Calculated properties

A Mg substitutional on B next to the H interstitial in h-boron nitride (P63/mmc) (at the measured lattice, charge -1, spin 1/2, about Cs symmetry, nucleus: N with 3 B at 1.44 to 1.49 Å, 4.17 Å from the atom with the most spin, mean of 2 alike) was studied in DFT-HSE06 (remark: this charge is never the stable one), where its isotropic ¹⁴N hyperfine coupling a equals 0.75 MHz, its axial ¹⁴N hyperfine coupling b (A∥ = a + 2b) equals 0.14 MHz, its quadrupole coupling eQVzz/h of ¹⁴N equals 0.46 MHz, its field-gradient asymmetry η equals 0.70 and its net spin on the atom (in its Voronoi cell) equals 0.002 electrons.

A Ge substitutional on Ga next to a N vacancy in wurtzite gallium(III) nitride (charge +1, spin 1/2, about C3v symmetry, nucleus: N with 1 Ge at 1.92 Å and 3 Ga at 1.97 Å, 1.92 Å from the atom with the most spin, mean of 3 alike) was studied in DFT-HSE06, where its isotropic ¹⁴N hyperfine coupling a equals 23.6 MHz, its axial ¹⁴N hyperfine coupling b (A∥ = a + 2b) equals 3.32 MHz, its quadrupole coupling eQVzz/h of ¹⁴N equals 0.96 MHz, its field-gradient asymmetry η equals 0.08, its net spin on the atom (in its Voronoi cell) equals 0.067 electrons and its net s spin on the atom (in its PAW sphere) equals 0.008 electrons.

Zr on Al's site next to a vacancy of Al in wurtzite AlN (P63mc) (charge +1, spin 3/2, about Cs symmetry, nucleus: N with 3 Al at 1.87 to 1.89 Å, with the most spin, mean of 2 alike) was studied in DFT-HSE06 (remark: the ground state is unsure), where its isotropic ¹⁴N hyperfine coupling a equals 9.45 MHz, its axial ¹⁴N hyperfine coupling b (A∥ = a + 2b) equals 12.5 MHz, its quadrupole coupling eQVzz/h of ¹⁴N equals 5.59 MHz, its field-gradient asymmetry η equals 0.02, its net spin on the atom (in its Voronoi cell) equals 0.840 electrons and its net s spin on the atom (in its PAW sphere) equals 0.021 electrons.